Simulation summary

Ti4S2Se3Te3 (P3m1), As substituting for Te (site 3 of 3), 1 in 9 by PET-OMat-S (machine-learned potential) (remark: doubtful: it includes the strain energy of another functional's geometry) → substitution energy 1.14 eV
GaAlN2 (P3m1), Si substituting for N (site 6 of 6), 1 in 24 by LDA (remark: doubtful: it includes the strain energy of another functional's geometry) → substitution energy 6.91 eV
AlBi₃O₆ (#146), lead at the bismuth position (Pb(Bi)) (site 3 of 3), substitution level 1/9 by PBE → substitution energy 0.74 eV
NbSi₃C₄ (#156), yttrium at the niobium position (Y(Nb)), substitution level 1/4 by PET-OMat-S (machine-learned potential) → substitution energy 0.51 eV
BiSb₃Se₂Te₄ (#8), arsenic at the tellurium position (As(Te)) (site 1 of 4), substitution level 1/12 by PBE+D3(BJ) (remark: doubtful) → substitution energy 0.77 eV
GeSi₅N₈ (#82), sulfur at the nitrogen position (S(N)) (next to 1 Ge and 2 Si), substitution level 1/16 by LAK (remark: doubtful: it includes the strain energy of another functional's geometry) → substitution energy 5.29 eV
In₃BiO₆ (#146), molybdenum at the indium position (Mo(In)) (site 1 of 3), substitution level 1/9 by PBEsol → substitution energy 0.90 eV
Sn2S3Se (Ima2), Bi substituting for Se, 1 in 4 by LDA (remark: doubtful) → substitution energy 1.31 eV
Mg₆As₂BiSb (#42), selenium at the arsenic position (Se(As)), substitution level 1/10 by PET-OMat-S+D3(BJ) (machine-learned potential) → substitution energy -0.54 eV
Si₈C₇Ge (#6), indium at the silicon position (In(Si)) (site 1 of 8), substitution level 1/16 by PBE → substitution energy 1.01 eV
layered hexagonal AlN, carbon at the nitrogen position (C(N)), substitution level 1/24 by WC (remark: doubtful: it includes the strain energy of another functional's geometry) → substitution energy 4.89 eV
WSi2 (Immm), In substituting for Si, under -0.5% of biaxial strain in the (100) plane, 1 in 18 by r2SCAN (remark: doubtful: it includes the strain energy of another functional's geometry) → substitution energy 2.66 eV